| compound | symmetry | case | theory | remark | result |
|---|---|---|---|---|---|
| isolated neutral Tc–W diatomic system | - | tungsten projectile, technetium target at rest, energies in the laboratory system, classical scattering by the repulsive branch of the lowest state identified | scalar-relativistic r²SCAN | not checked against measurements | nuclear stopping cross section (at 288 eV) 604 eV Å²; nuclear stopping cross section (at 863 eV) 1250 eV Å²; nuclear stopping cross section (at 2878 eV) 2500 eV Å²; nuclear stopping cross section (at 8633 eV) 4230 eV Å² |
| ordered inverse spinel Zn2SnO4 | No. 91 | Sb replacing Zn (Sb_{Zn}), substitutional on Wyckoff letter c (multiplicity 4), oxygen coordination number 4, mean neighbour distance 1.99 Å | r²SCAN with HSE06 band edges | an unsure finite-size correction; a charge may not be stable; such peaks were too low in GaN | emission peak if radiative (hole capture at charge +2) 0.70 eV |
| W | Im-3m | in shear on (110) along [001], other stresses relaxed | r²SCAN | - | volume change (at 1.4% shear strain) 0.0 %; volume change (at 3.5% shear strain) 0.1 %; volume change (at 7% shear strain) 0.2 %; volume change (at 10.5% shear strain) 0.6 %; volume change (at 14% shear strain) 1.0 %; volume change (at 17.5% shear strain) 1.6 % |
| clean (100) facet of the cubic polymorph of TaN (distorted structure) | - | surface Ta atom (bonded to 5 N, and to O of the adsorbate; 0.5 Å below the adsorbate-free surface's top heavy atom; one of 2 alike) beside intact adsorbed O2, 0.65 nm⁻² coverage | r²SCAN ΔSCF on r²SCAN+rVV10 geometries | its lab check passed, but had no case like this; the thin slab distorts; the surface is metastable, as it has a lower form; the slab is probably too thin, so it may be 0.4 eV off; its calibration, in a metal, may not carry over; at best metastable, as a reacted form is lower | core-level Ta 4f7/2 binding energy (from the Fermi level, calibrated to one measured line) 23.93 eV |